Computed values

| Crystal | Space group | Case | Functional | Remark | Result |
|---|---|---|---|---|---|
| rutile CoF2 | - | -1.6% isotropic strain within the (001) plane | PBEsol | - | perpendicular strain ε⊥ along the (001) normal 1.504 % |
| InAuRb2I6 | P4/mmm | - | PET-OMat-S (machine-learned potential) | - | lowest Γ-point phonon frequency excluding acoustic modes (imaginary reported as negative) 11.19 cm^-1 |
| Sb2Sr2CaZn2O8 | I4/mmm | - | r²SCAN+rVV10 | - | D(E) averaged from about 0.4 eV below to about 0.4 eV above EF 0.116 states/eV per atom |
| MnSnSr2O6 | P4/mmm | - | PET-OMat-S (machine-learned potential) | not the ground state | lowest Γ-point phonon frequency excluding acoustic modes (imaginary reported as negative) 87.05 cm^-1 |
| GaAlCu2S4 | I-4 | - | PBE0 | - | calculated band gap 3.10 eV |
| TiCdH3F3 | Pmmm | uniaxial strain ∥ [010]: -2.4% | revPBE | - | magnetization M 0.05 Bohr magnetons per atom |
| Zn2SeTe | P3m1 | +2% isotropic strain within the (10-10) plane | PET-OMAD-S (machine-learned potential) | - | E_strain 6.232 meV/atom; ⟨σ∥⟩ (tension positive) 1.952 GPa |
| Al2GaScN4 | P3m1 | - | PBE | - | static relative permittivity 10.8 |